Computed values

Task: estimate the r²SCAN+rVV10 result for tetragonal Ag2SbSe4Sn in I4/mmm.
Answer: calculated band gap Eg 0.0 eV